Simulation summary

Calculations on tetragonal Ta3Ag2 (I4/mmm, no. 139) with MACE-MPA-0 (machine-learned potential) yield an energy of formation of 0.16 eV/atom.
With PET-OMat-S (machine-learned potential), we obtain for tetragonal Ba2Co3Sb2O2 (I4/mmm, no. 139) (remark: doubtful: it relaxed to a cell whose proportions differ from the given one's by over 8%) a volume of 20.2 Å³/atom.
Calculations on triclinic Li2HgGeS3Se (P1, no. 1) (P1 configuration, 50% heteroatomic pairs) with PBEsol yield a mean electron mass of 0.19 m_e.
With rVV10, we obtain for Hf3Ti2S5Se5 (Cm) (-2% biaxial strain in the (010) plane) a volume of 22.5 Å³/atom.
With rVV10+SOC, we obtain for tetragonal PuOs2Sn2 (I4/mmm, no. 139) a density of states within about 0.2 eV of the Fermi level of 1.612 states/eV per atom, a largest spin moment on one atom of 4.862 μB and a largest orbital moment on one atom, in size of 2.274 μB.
Calculations on monoclinic Sn2H2Cl4 (P2_1/c, no. 14) with PBE0 yield a calculated band gap of 5.09 eV.
With HLE17, we obtain for rhombohedral TiNi2Si3 (R3m, no. 160) a calculated band gap of 0.00 eV.
Calculations on CdGa2HfO6 (P-6m2) with mBEEF (remark: doubtful: the cell isn't fully relaxed) yield a density of states within about 0.2 eV of the Fermi level of 0.093 states/eV per atom.